formula  space group  case  theory  surface energy per unit area [J m⁻²]
CaMo6S8  R-3  (01-12) surface, ending in half a plane of S over Mo  r2SCAN  0.62